When the recoil ejection of Ti from the surface of TiN(100) in which 1.4 N per nm² have been replaced by O, from an initially bare slab (kick along the outward normal to Ti, 4 Ti-N and 1 Ti-O bonds to the surface, 0.20 Å below the highest atom, 0.71 nm² cell at 0 K, one trajectory at 8.854 eV recoil) is calculated with r2SCAN molecular dynamics, the site-projected magnetic moment of the Ti (atomic spheres) at 106.56 fs is 2.47 μB and the site-projected magnetic moment of the Ti (atomic spheres) at 137.43 fs is 2.50 μB.